formula, space group, theory, result
TiAu2Zn6, C2/m, r2SCAN, ρλ product along the least favorable axis 14.9 ×10⁻¹⁶ Ω m²
Mg2HfZn9, R-3m, r2SCAN, ρλ product along the least favorable axis 23.5 ×10⁻¹⁶ Ω m²
BaCu9Si4, I4/mcm, r2SCAN, ρλ product along the least favorable axis 57.0 ×10⁻¹⁶ Ω m²
La2Al2Sn, Cmcm, r2SCAN, ρλ product along the least favorable axis 279 ×10⁻¹⁶ Ω m²
ordered Ta4.5Nb0.5Se0.5S1.5, P4mm, r2SCAN+rVV10, ρλ product along the least favorable axis 54.8 ×10⁻¹⁶ Ω m²
La5Al2Sn, I4/mcm, r2SCAN, ρλ product along the least favorable axis 41.2 ×10⁻¹⁶ Ω m²; spin polarisation of the current -4 %
NdSm2Tb5, Pbam, r2SCAN, ρλ product along the least favorable axis 15.8 ×10⁻¹⁶ Ω m²
Ca2NiCu, R3m, r2SCAN+rVV10, ρλ product along the least favorable axis 17.7 ×10⁻¹⁶ Ω m²
TmIrGe, Pnma, r2SCAN, ρλ product along the least favorable axis 43.2 ×10⁻¹⁶ Ω m²
LaY3Cu4, P4/mmm, r2SCAN, ρλ product along the least favorable axis 13.1 ×10⁻¹⁶ Ω m²
Ti6Co2Pt, Immm, r2SCAN, ρλ product along the least favorable axis 41.8 ×10⁻¹⁶ Ω m²
Rh6GaAl5, Cmmm, r2SCAN, ρλ product along the least favorable axis 18.2 ×10⁻¹⁶ Ω m²